First-principles data

According to r2SCAN+rVV10, the etch step (*Ge)2GeCl2 + HCl(g) → (*Ge)GeCl3 + *GeH (HCl breaking the Ge-Ge back bond; once the site has reacted with 1 Cl2) on Ge(100)-(2×1) surface with every surface dimer terminated by one Cl per atom (surface unit cell of 1.28 nm²) (remark: includes the strain of a crowded layer) has a length of the new Ge-Cl bond in the product of 2.15 Å and a length of the new Ge-H bond in the product of 1.53 Å.
According to r2SCAN+rVV10, the etch step (*Ge)2(*SiH)GeH + Cl2(g) → (*Ge)(*SiH)GeHCl + *GeCl (Cl2 breaking the Ge-Ge back bond) on Si0.5Ge0.5(100)-2×1 capped with one H per dimer atom (surface unit cell of 1.22 nm²) (remark: one random arrangement of the alloy) has a length of the new Ge-Cl bond in the product (shorter of two) of 2.20 Å and a length of the new Ge-Cl bond in the product (longer of two) of 2.27 Å.